First-principles data

Hf3ZnO (Cmcm), Ni substituting for Zn, 1 in 6 by HSE -> substitution energy E_sub -0.38 eV
Hf2SnS4Se2 (Cm), 2D sheet, 2 monolayers by HSE06+D3 -> calculated smallest direct gap 2.066 eV
thallium rhenium bromide Tl2ReBr6 (C2/m), 2D sheet, 1 ML by vdW-DF2 (remark: not the ground state) -> electron affinity 5.21 eV
Ca2MgRh3, (10-10) film, about 10 Å thick (on the ordered crystal's own axes) by r²SCAN -> work function φ 2.95 eV
magnesium silver gallium selenide Mg2AgGaSe4 (I-42m), (1 0 0) surface plane, thickness t = 11.9 Å by GGA-PBEsol -> electron affinity 4.86 eV
ZrMn2P2 (I4/mmm), (100) surface, 3.8 Å film by GGA-PBEsol -> mean density of states in a window of roughly ±0.2 eV centred on EF 0.850 states/eV per atom, spin polarization around the Fermi energy 25.70 %, maximum local spin moment 0.612 μ_B
barium palladium germanide BaPd2Ge (P63/mmc), neutral point defect Pd_Ge, 32-site supercell by r²SCAN -> mean density of states in a window of roughly ±0.4 eV centred on EF 0.506 states/eV per atom
palladium indium oxide Pd2InO4 (I41/a), neutral point defect V_Pd, 28-site supercell by GGA-PBEsol -> mean density of states in a window of roughly ±0.4 eV centred on EF 0.634 states/eV per atom
ordered In0.75Ga0.25P0.25As0.75 (Cm) by r²SCAN -> cell length a 7.262 Å, b-axis length 4.198 Å, unit cell dimension c 13.84 Å, mass density 5.274 g/cc, mean distance to the closest neighbouring atom 2.545 Å, average nearest-neighbor distance around In (CN = 4) 2.598 Å
InGa2N2As (Imm2), neutral point defect V_As, 30-site supercell by GGA-PBEsol -> mean density of states in a window of roughly ±0.4 eV centred on EF 0.104 states/eV per atom
Co-Ni-Cu compound CoNiCu4 (R-3m), (11-20) surface plane, thickness t = 3.8 Å by r²SCAN (remark: doubtful: it includes the strain energy of another functional's geometry) -> specific surface energy 1.37 J/m²
Au-Ag-Zn compound Au2AgZn4 (C2/m) by SG4 -> mean density of states in a window of roughly ±0.4 eV centred on EF 0.258 states/eV per atom
Sb6S2Se3Te4 (P1) by HSE06+D3(BJ) -> calculated largest eigenvalue gap in the neighborhood of the Fermi level 0.268 eV, calculated energy gap between occupied and unoccupied states 0.268 eV
Sc5Co4Sn (P4/mmm), (110) surface, 4.3 Å film by r²SCAN (remark: doubtful) -> work function φ 3.50 eV
AuTeH (P-1), neutral point defect V_Te, pure-element reservoirs, 36-atom supercell by HSE06+D3(BJ) (remark: doubtful: it includes the strain energy of another functional's geometry) -> E_form 2.17 eV
lanthanum palladium gold germanide LaPdAuGe2, (100) slab, ca. 9 Å thick, in the ordered crystal's own setting, outermost Au sites occupied by Cd by LDA -> calculated band gap Eg 0.00 eV
La2SbTe3 (1 0 0) surface (P4/nmm), thickness t = 6.6 Å by GGA-PBEsol -> work function φ 4.08 eV
tantalum niobium tungsten sulfide Ta2NbWS8 (Pmm2), point defect Br_S (site 4 of 4), 1 out of 32 by r2SCAN+D3(BJ)+SOC (remark: doubtful: it includes the strain energy of another functional's geometry) -> substitution energy E_sub -0.11 eV
Sc5As4Se (Immm), (010) surface, 10.8 Å film by BEEF-vdW (remark: doubtful: it includes the strain energy of another functional's geometry) -> specific surface energy 0.65 J/m²
gallium aluminum arsenide GaAl2As3 (Pmn21) by GGA-PBEsol (remark: doubtful) -> CBM effective mass 0.13 m_e
UPb2TeO8 (P21/c), neutral point defect V_Pb, pure-element reservoirs, 24-atom supercell by N12 (remark: doubtful: it includes the strain energy of another functional's geometry) -> E_form 5.09 eV
Hf2Ta2Se7Te (Pm), neutral Ta vacancy (site 2 of 2), 24-atom cell, from the pure elements by r2SCAN+D3(BJ) -> E_form 3.01 eV
As2O3 (C2), sheet, 2 layers by rVV10 -> electron affinity 2.58 eV
chromium titanium zirconium nitride CrTi2ZrN4 (R3m), (11-20) surface plane, thickness t = 7.6 Å by BLYP (remark: doubtful: it includes the strain energy of another functional's geometry) -> specific surface energy 2.11 J/m²